Simulation summary

## rhombohedral Hf₆N₇Ti (R3̄), neutral antisite titanium on the hafnium sublattice, 28-atom cell, μ_i = μ_i(pure element)
HSE results
remark: doubtful: it includes the strain energy of another functional's geometry
defect formation energy: 0.01 eV

## orthorhombic Al₂GaInP₄ (P222₁)
r²SCAN0 results
calculated widest gap near the Fermi level: 3.042 eV
calculated gap between filled and empty levels: 3.042 eV

## Y8SiSe3S4 (R-3m)
vdW-DF3-opt1 results
density of states within about 0.4 eV of the Fermi level: 0.383 states/eV per atom

## SrYCuS3 (Cmcm), As substituting for S (5-fold site), 1 in 18
PET-MAD-S 1.6+D3(BJ) (machine-learned potential) results
substitution energy: 2.78 eV

## YZr2Ni9 (R-3m)
LDA results
density of states within about 0.4 eV of the Fermi level: 1.023 states/eV per atom

## NbMoWPt2Si6 (Cm)
LDA (VWN) results
density of states within about 0.4 eV of the Fermi level: 0.477 states/eV per atom

## orthorhombic I₅InTl₄(010) surface (Immm), film 3.4 angstroms in thickness
GGA-PBEsol results
ionization potential: 4.98 eV

## trigonal InSiTe₃ (P3̄1m), iridium-on-silicon substitution, site fraction 1/6
rVV10 results
calculated gap between filled and empty levels: 0.000 eV

## rhombohedral O₉Te₄ (R3̄), iodine-on-tellurium substitution (6-fold site), site fraction 1/8
r²SCAN+D3(BJ) results
lattice constant a: 9.411 Å
lattice constant c: 14.47 Å
mean distance from the doped site to its 6 nearest neighbours: 2.000 Å
change in volume per atom: 1.962 %

## rhombohedral Cl₆InTiTl₂ (R3̄), iodine-on-chlorine substitution, site fraction 1/18
HISS results
calculated gap between filled and empty levels: 3.370 eV
net spin moment of the cell: 3 μB
largest spin moment on one atom: 0.885 μB

## orthorhombic FeMn₂Ni₇Pt₂ (Cmmm), neutral nickel-site vacancy (next to 2 Fe, 2 Mn and 8 Ni), 24-atom supercell
r²SCAN results
mean outward shift of the defect site's first shell of neighbours: -0.011 Å
largest shift of a host atom: 0.069 Å

## tetragonal AlRu₂W(110) surface (P4/mmm), film 6.3 angstroms in thickness
GGA-PBEsol results
density of states within about 0.2 eV of the Fermi level: 0.902 states/eV per atom

## tetragonal InLaMgZn₂(100) surface (I4̄m2), film 4.4 angstroms in thickness
HSE12+SOC results
remark: doubtful: it includes the strain energy of another functional's geometry
surface energy: 1.04 J/m²

## trigonal AlN₆W₅ (P3m1), neutral tungsten-site vacancy (site 1 of 5), 48-atom supercell
GGA-PBEsol results
density of states within about 0.4 eV of the Fermi level: 0.494 states/eV per atom

## B2 CoGa (Pm-3m), Re substituting for Co, 1 in 16
PET-OMat-S (machine-learned potential) results
substitution energy: 1.39 eV

## rhombohedral PSYZn (R3̄m), 2D sheet, 1L
HSE06+D3 results
electron affinity: 4.81 eV

## Sc2AsSb (P4/mmm), (110) surface, 14.0 Å film
rMS-RPBEl results
remark: doubtful: it includes the strain energy of another functional's geometry
surface energy: 0.48 J/m²

## monoclinic F₂Fe(110) surface (C2/m), film 12.0 angstroms in thickness
HISS results
remark: not the ground state
calculated band gap: 4.47 eV

## Bi2CuO4 (P4/ncc), Zn substituting for Bi, 1 in 8
HSE results
remark: not the ground state; doubtful
calculated widest gap near the Fermi level: 1.395 eV
measured: undoped Bi2CuO4 (P4/ncc): band gap = 1.7 eV

## ScMnPb (P-62m)
GGA-PBEsol results
density of states within about 0.4 eV of the Fermi level: 0.926 states/eV per atom
spin polarisation near the Fermi level: -38.90 %
largest spin moment on one atom: 2.644 μB

## trigonal AsBiS₆Sr (P312)
r²SCAN results
remark: doubtful: the cell and its end members may not have kept one structure
energy of mixing from SrBi2S6 and SrAs2S6 in the P-31m structure: 16.43 meV/atom

## monoclinic AgO₄Ru (C2/c), neutral helium in an interstitial position, 24-atom supercell
HSE results
density of states within about 0.4 eV of the Fermi level: 0.254 states/eV per atom

## FeAl5 (I4/mcm), neutral Al-on-Fe antisite, 24-atom cell, Al-rich
GGA-PBEsol results
defect formation energy: 0.67 eV

## tetragonal O₅PV (P4/nmm), 2D sheet, 2-layer slab
TASK results
hole mass (harmonic mean over directions): 1.562 m_e